First-principles data

MgCd4Se5 (R3m), -2.4% biaxial strain in the (0001) plane | PET-OMAD-S (machine-learned potential) | volume: 27.0 Å³/atom